Q: What does DFT-PBEsol give for antiferroelectric CKN (applied [001]–[100] shear of +6.75%)?
A: The calculated electronic band gap is 5.04 eV.

Task: estimate the CAM-B3LYP result for RbNaMg2P2 in P4mm.
Answer: calculated electronic band gap 4.66 eV

Task: estimate the HISS result for AlCu2Ni in P4/mmm.
Answer: calculated electronic band gap 0.00 eV

Task: estimate the hybrid DFT (HSE06) result for As2CuGa3Se2 in P-4m2.
Answer: calculated electronic band gap 0.94 eV